Calculated properties

formula & space group & system & method & remark & result \\
\hline
3C-SiC & - & manganese substituting for silicon, total magnetic moment 4 μB for q = -1 and 5 μB for q = -2 & HISS & such values missed their lab check & photon energy of vertical emission on electron capture at charge -1, if radiative 0.10 eV; vertical photoionization energy for electron emission from charge state -2 0.82 eV; classical (Franck-Condon) emission energy for radiative hole capture at charge -2 1.93 eV; vertical photoionization energy for hole emission from charge state -1 2.66 eV \\
gaseous InMeBr2 & - & name: dibromo(methyl)indium & binary-encounter-Bethe (BEB) theory on G0W0 levels//ωB97X-D3(BJ) & not checked against measurements & σ$_{ion}$ (total, electron impact, 12 eV) 0.955 Å²; σ$_{ion}$ (total, electron impact, 15 eV) 3.43 Å²; σ$_{ion}$ (total, electron impact, 20 eV) 7.33 Å²; σ$_{ion}$ (total, electron impact, 30 eV) 12.0 Å²; σ$_{ion}$ (total, electron impact, 50 eV) 15.4 Å²; σ$_{ion}$ (total, electron impact, 70 eV) 15.8 Å² \\
InP & F$\bar{4}$3m & In vacancy at the P core of the perfect 60° dislocation, Burgers vector 1/2⟨110⟩, line along ⟨110⟩, glide plane (111), core structure: glide set, with a 5/7 ring and a single period, one defect per 16.7 Å of line & dielectric-dependent r²SCAN hybrid on r²SCAN geometries & the same calculation in r2SCAN missed its lab check in Si; the core shifts or is rebuilt, so it depends on the defects' spacing; includes the potential of a charged line, which depends on the cell; a neighbour fills the vacancy at the core or in the bulk & defect–dislocation interaction energy at defect charge q = +1, with attraction counted as positive 2.02 eV \\
HfO2 & Pca21 & N on O's site, on the O site with 4 Hf neighbours at a mean 2.18 Å, net spin 1 μB at charge 0 and 0 μB at charge -1, in a metastable form at charge 0 & DFT-HSE06 & such values missed their lab check & lattice relaxation energy in charge state 0, starting from the relaxed structure of charge state -1 1.15 eV; dimensionless Huang–Rhys coupling constant S for the defect relaxing in charge state 0 from its charge -1 geometry 37; effective mode energy in charge state 0, one-dimensional 0/-1 configuration coordinate 26 meV; lattice relaxation energy in charge state -1, starting from the relaxed structure of charge state 0 1.30 eV; dimensionless Huang–Rhys coupling constant S for the defect relaxing in charge state -1 from its charge 0 geometry 39; effective mode energy in charge state -1, one-dimensional 0/-1 configuration coordinate 28 meV \\
Si(110) surface with all other sites capped by H & - & band of the bend of SiH bonded to Ge and two Si (4 modes per cell) at the reacting site after the step Si2H6(g) → Si2H5* + H* (at two bonded surface atoms (bare Si and bare Ge)), in-plane cell area of 1.3 nm² & r²SCAN+rVV10 & not checked against measurements; the product may have lower forms & out-of-plane IR intensity per cell 3.7 km/mol \\
AlN(10$\bar{1}$0) with 1.1 × 10¹⁴ OH cm⁻² replaced by Br, starting from one OH per top Al and one H per top N & - & surface area of 0.93 nm² per cell & r²SCAN+rVV10 & the starting surface has a lower form & valence-band maximum (VBM) of the upper half-slab on the absolute vacuum scale -7.26 eV; LUMO energy of the top half of the slab with respect to the vacuum level -2.17 eV \\
gaseous Pd(OH)(dmap) & - & name: (1-dimethylamino-2-propoxo)(hydroxo)palladium & PBE0-D3(BJ)//ωB97X-D3(BJ) & not checked against measurements; the ion is at best metastable & first adiabatic ionization energy 7.28 eV \\
m-ZrO$_2$ & - & niobium substituting for zirconium next to chlorine substituting for oxygen, charge +1, spin 1/2, on the O site with 3 Zr at a mean 2.09 Å, about C1 symmetry, nucleus: O with 1 Nb at 2.10 Å and 3 Zr at 2.17 to 2.27 Å, 2.1 Å from the atom with the most spin & PBEsol on HSE06 geometries & - & ¹⁷O isotropic hyperfine coupling constant -1.02 MHz; ¹⁷O anisotropic HFCC A$_{aniso}$ (A∥ = A$_{iso}$ + 2A_aniso) -3.59 MHz; C$_Q$(¹⁷O) 1.13 MHz; N↑ − N↓ in the atom's Voronoi cell 0.027 electrons \\
TaF adsorbed on Cl-precovered (3.9 nm⁻²) Si-terminated TaSi$_2$(10$\bar{1}$2) & - & in-plane cell area 1.53 nm² & RPBE//rev-vdW-DF2 & the same calculation in rev-vdW-DF2 missed its lab check on clean surfaces & E$_{form}$ (ref. Ta(s), HF(g), H$_2$(g)) -1.39 eV; change in adsorbate binding energy from the clean surface (positive = weakened, negative = strengthened) 0.26 eV \\
the reaction SiH3Cl* → SiH2Cl* + H* on Co/Si-terminated CoSi(100) precovered with 3.4 CO per nm² & - & 1.17 nm² cell & harmonic transition-state theory on r²SCAN+rVV10//rev-vdW-DF2 & the same calculation in rev-vdW-DF2 missed its lab check on clean surfaces' barriers; the slab's lower magnetic state isn't used & 300 °C reverse rate constant per site at unit coverages, log10(k/s⁻¹) 8.5; log10 γ (reaction probability per gas-phase collision with the surface, no blocking by the layer, 300 °C) 0.0 \\
amorphous indium-zinc oxide (2:1 In:Zn) & - & In atom (bonded to 5 O at 2.06 to 2.34 Å), defect-free, melt-quenched sample 3 & HSE06 on r²SCAN geometries & such values missed their lab check, which had only other elements; a learned potential made the glass & ¹¹⁵In quadrupolar coupling constant C_Q -253 MHz \\
rock salt-type GaN:Be,Ge (4.17% Be, 4.17% Ge, relative to all cations) & - & zero stress, one Ga$_{44}$Be$_2$Ge$_2$N$_{48}$ special quasirandom structure (SQS) & HSE06 on r²SCAN+rVV10 geometries & this method missed its lab check & theoretical E$_g$ (counting any defect levels) 1.9 eV \\
α-cristobalite SiO2(101) with 4.9 single silanols per nm² & - & band of the O-H stretch of hydrogen-bonded OH bonded to Si (the lower in wavenumber of 2 such; one mode per cell) at the reacting site after the step Hf-O-H* + ZnEt2 → Hf-O-ZnEt* + C2H6 (earlier: HfCl4 binds at O-H and loses Cl as HCl, then H2O replaces the grafted group's Cl with OH, releasing HCl (three times)), 1.6 nm² cell & r²SCAN+rVV10 & the product may have lower forms & average bond length for the stretching mode 1.003 Å; bond-parallel Cartesian force constant k$_∥$ between the two bonded atoms 31.6 eV/Å²; hydrogen-bonded H···O separation 1.60 Å \\
ScAl & Pm$\bar{3}$m & rhenium substituting for scandium & RPBE on r²SCAN geometries & not checked against measurements & solution energy of Re relative to bulk Re and bulk Sc 1.63 eV \\
the reaction Ru(acac)3* → Ru(acac)2* + acac* on Ru(10-15) precovered with 4.1 CH3 per nm² & - & 1.69 nm² cell, acac: acetylacetonate & optB88-vdW//rev-vdW-DF2 & the same calculation in rev-vdW-DF2 missed its lab check on clean surfaces' barriers; any barrier to entering the layer is left out & TS energy vs. gas-phase reactant -3.06 eV \\
amorphous In-Ga oxide (In:Ga = 1:5) & - & Ga atom (neighbours O at 1.85, 1.85 and 1.85 Å; H at 1.59 Å; nearest metal Ga at 2.96 Å; 1.59 Å from the defect) at interstitial H (charge -1; as H on metal; nearest metals Ga at 1.6 Å, In at 2.3 Å, Ga at 3.0 Å, In at 3.1 Å and Ga at 3.2 Å) & LAK on r²SCAN geometries & such values missed their lab check; a learned potential made the glass; usually not the lowest form at this charge & ⁷¹Ga quadrupole coupling constant (C_Q) -7.1 MHz; quadrupole asymmetry parameter η 0.77 \\
an extra Pd atom in amorphous Ru50Zr50 & - & relaxed from the largest voids, mean over sites & DFT-r2SCAN & not checked against measurements; a learned potential made the glass & dissolution energy relative to bulk Pd -0.62 eV; transition-state solution energy for the easiest hop, relative to bulk palladium 0.48 eV \\
thermal ALD of Cu on the (111) face of Cu from [Cu(iPr-amd)]2 (first half-cycle) and Zn(C$_2$H$_5$)$_2$ (second half-cycle) & - & doses: 10 Pa for 2 s then 100 Pa for 10 s, with 5 s purges, iPr-amd: N,N'-diisopropylacetamidinate & a mean-field microkinetic model on rev-vdW-DF2 (worse than guessing on published processes) & this model missed its lab check; the window may not be saturated; the precursor already loosens a ligand as it lands; the model has no sink for the precursor's carbon, so any that stays limits growth; rests on which adsorbates are assumed to crowd each other; the film may be impure; near this end, the outcome rests on a by-product's vapour pressure, which is very unsure & onset temperature of the ALD window in a scan from 50 to 400 °C 50 °C \\
interstitial C near the interface of nitrided SiO2 on the polar faces of 4H-SiC & - & 0.6 Å into the amorphous SiO2 from interface 2, the C face, (000-1), of 4H-SiC against nitrided SiO2, bonded to 2 C at charge +2, bonded to 1 C + 3 Si at charge -2 & HISS & one site in one model; shallow levels aren't counted; includes a wider rearrangement of the stack; its rebonding leaves an atom further out short of a bond; the defect moves or rebonds away from this site & stable charge state at the VBM of 4H-SiC 1 e; q(E$_F$ = E$_C$), 4H-SiC 0.00 e \\
polar orthorhombic (Pca21) Hf$_{0.5}$Zr$_{0.5}$O$_2$ with Mg on 3.12% of the cation sites and W on 3.12% of the cation sites & - & stress-free, single Hf$_{15}$Zr$_{15}$MgWO$_{64}$ special quasirandom structure, lowest-barrier path found without constraints for polarization reversal in 32 formula units & HSE06 on r²SCAN+rVV10 geometries & not checked against measurements & ferroelectric switching barrier 38.5 meV per formula unit \\
first-order saddle point on the gas-phase ligand-exchange pathway from Rh(CH$_2$CHCH$_2$)(CO)$_2$ + GeH$_4$ to RhH(CO)$_2$ + GeH$_3$CH$_2$CHCH$_2$ & - & reaction step 1 of 2 on the singlet potential energy surface & ωB97X-D3(BJ) & - & modulus of the imaginary frequency ω‡ 89 cm-1; length of the additional Rh-Ge bond between the two reactants 2.59 Å; bond order (Mayer) of the additional Rh···Ge bonding interaction between the reactants 0.48; sum of Hirshfeld atomic charges Σq over the fragment from reactant 1 0.07 e \\
corundum (Al$_2$O$_3$) & - & oxygen vacancy next to fluorine substituting for oxygen, net spin moment: 0 μB for charge +1, 1 μB for charge 0, metastable defect configuration for charge +1 & HISS & from an extrapolated curve; such barriers missed their lab check, and real ones can be far lower & classical electron-capture energy barrier from the crossing of the configuration-coordinate curves, initial charge +1 0.00 eV \\
fourth transition state in the aqueous cleavage of the Si-N bond of Si(NH2)(OH)2-NHSiH3 (a cluster model of silicon nitride) by HF with H3PO4 & - & 3 further explicit waters, etchant at 1 mol/L, its parts already together, associative path; at this point: 3 H transfers & ωB97M-V/SMD//B3LYP-D4 & - & Si-N Wiberg bond order (bond to the leaving group) 0.46; q$_{IAO}$(central Si) 1.84 e; intrinsic atomic orbital (IAO) charge of the departing nitrogen -0.93 e \\
Mo at the Σ3 (112)[1-10] symmetric tilt grain boundary (coherent twin) in bcc W & - & substituting for W, 2.71 solute atoms per nm² & PBEsol + Landauer transport & the same calculation in r2SCAN missed its lab check on pure metals' clean boundaries; may not be converged & solute contribution to the specific grain boundary resistance -0.003 fΩ m²; RA 0.961 fΩ m²; mean electron reflection probability 46.9 %; area-normalized Landauer conductance 0.4886 ×10¹⁵ S/m² \\
amorphous 1:2:1 indium-gallium-zinc oxide & - & Ga atom (bonded to 4 O; 2.97 Å from the defect) at an O vacancy (charge 0; the missing O was bonded to 2 Ga and 1 Zn; nearest metals Ga at 1.6 Å, Ga at 1.9 Å, Zn at 2.6 Å, Ga at 3.0 Å and Ga at 3.1 Å) & LAK on r²SCAN geometries & such values missed their lab check; a learned potential made the glass; the sign means little, as η is near 1 & ⁷¹Ga quadrupole coupling constant (C_Q) 9.2 MHz \\
gaseous PdF(acac)⁻ & - & doublet, anion of: (acetylacetonato)fluoropalladium & ωB97X-D3(BJ) & - & Pd–F interatomic distance 2.034 Å; center-to-ligand d$_{min}$(Pd–O) 2.117 Å; longest Pd(center)–O(ligand) distance 2.286 Å; minimum bond angle θ(F–Pd–O) 107 °; largest F–Pd–O bond angle 167 °; bond angle ∠(O–Pd–O) 86 ° \\
α-quartz GeO2 & P3121 & Hf on Ge's site next to P on Ge's site, charge 0, spin 1/2, about C1 symmetry, nucleus: O with 2 Ge at 1.73 to 1.77 Å, 1.77 Å from the atom with the most spin & DD-PBE0 on HSE06 geometries & this charge is never the stable one & ¹⁷O isotropic hyperfine coupling constant -107 MHz; ¹⁷O anisotropic HFCC A$_{aniso}$ (A∥ = A$_{iso}$ + 2A_aniso) -12.5 MHz; C$_Q$(¹⁷O) -7.54 MHz; N↑ − N↓ in the atom's Voronoi cell 0.080 electrons \\
Ru2Al3 & I4/mmm & K migration by the vacancy mechanism, on Al's site, paired with a vacancy of Al & optB86b-vdW on r²SCAN geometries & the same calculation in r2SCAN missed its lab check; an upper bound & E$_a$ for diffusion at constant c$_v$ 0.90 eV \\
amorphous 2:1:3 indium-gallium-zinc oxide & - & O atom (bonded to 1 In, 1 Ga and 2 Zn; 3.27 Å from the defect) at an O vacancy holding one H (charge +1; as H on metal; the missing O was bonded to 1 In, 1 Ga and 2 Zn; nearest metals Zn at 1.8 Å, Zn at 1.9 Å, In at 2.2 Å, Ga at 2.3 Å and Zn at 3.4 Å) & LAK on r²SCAN geometries & such values missed their lab check; a learned potential made the glass & C_Q (e²qQ/h) of ¹⁷O 2.14 MHz \\
rutile SnO$_2$ & P4$_2$/mnm & iron substituting for tin, q = -1, S = 5/2, without phonon–carrier scattering, n$_{def}$ = 1×10²⁰ cm⁻³ & r²SCAN + T-matrix and Boltzmann transport & this method missed its lab check on dopants that give free carriers; leaves out scattering by the defect's spin or reorientation & average defect scattering rate of 1.5 THz phonons from mass contrast alone 0.21 ns⁻¹; average defect scattering rate of 2 THz phonons from mass contrast alone 0.72 ns⁻¹; average defect scattering rate of 3 THz phonons from mass contrast alone 4.5 ns⁻¹; average defect scattering rate of 4 THz phonons from mass contrast alone 22 ns⁻¹; average defect scattering rate of 6 THz phonons from mass contrast alone 42 ns⁻¹; average defect scattering rate of 8 THz phonons from mass contrast alone 36 ns⁻¹ \\
initially bare amorphous InGaZnO4, after adsorbing 7.7 HBr per nm² & - & reaction HBr(g) → HBr(surface, split or whole), 1.16 nm² cell & HSE06//r²SCAN+rVV10 & not checked against measurements; a rebuilt layer, which a real surface needn't reach; one patch of a glass that a learned potential made & average ΔE of reaction over the coverage range from 6.0 per nm² to the present coverage -1.18 eV \\
Ni interstitial in a-HfAl$_2$O$_5$ & - & charge state q = 0, lowest-energy site per supercell, averaged over supercells & PBEsol on r²SCAN geometries & not checked against measurements; a learned potential made the glass & dissolution energy relative to bulk Ni 1.82 eV; insertion energy relative to an isolated Ni atom -3.64 eV \\